First-principles data

MoGeSi [I4mm, no. 107], Sn(Si) defect, 1 in every 9 substituted
functional: DFT (LDA)
electronic density of states near the Fermi level (within about 0.4 eV): 0.194 states/eV per atom

Ga2AlNAs2 [Imm2, no. 44], (100) face, 7.4 Å thick
functional: PET-OMat-S (machine-learned potential)
E_surf: 0.51 J/m^2

MgGeN2 [P3m1]
functional: vdW-DF-C09
remark: doubtful: it includes the strain energy of another functional's geometry
formation energy from the elements: -0.64 eV atom⁻¹

InGaSeTe [R3m, no. 160], 2D slab, 2-layer slab
functional: PBE+D3(BJ)
theoretical minimum direct energy gap: 0.257 eV